Computed values

GGA-PBEsol run on RbBrF6 in R-3m, on the lattice of CsBrF6 finished: theoretical energy gap = 3.90 eV
GGA-PBEsol run on N8 Si3 Sn3 in Pm, #6 (remark: doubtful) finished: hole eff. mass (directional harmonic avg.) = 2.103 m_0
PBEsol+D3(BJ) run on Sb2 Se2 Te1 in R3̄m, #166, at 2 GPa finished: theoretical energy gap = 0.00 eV
rigid-ion Morse (force field) run on Mg3MnO4 in Pmmm, +1.6% biaxial strain in the (010) plane finished: volume = 10.1 Å³/atom
r²SCAN run on Ge1 Si7 Sn6 in Imm2, #44, at 2 GPa finished: largest Ge–ligand distance in the first coordination shell = 2.594 Å, volume change = -2.816 %
DFT-LDA run on Pu4 S3 Se1 in Pm3̄m, #221, +0.8% biaxial strain in the (001) plane finished: magnetization M = 2.71 μB per atom
HSE run on Cs3 F1 S1 in Pm3̄m, #221 finished: formation energy per atom = -1.64 eV per atom
MS1 run on La2 O9 Sc1 Y3 in P3m1, #156 finished: hole eff. mass (directional harmonic avg.) = 2.713 m_0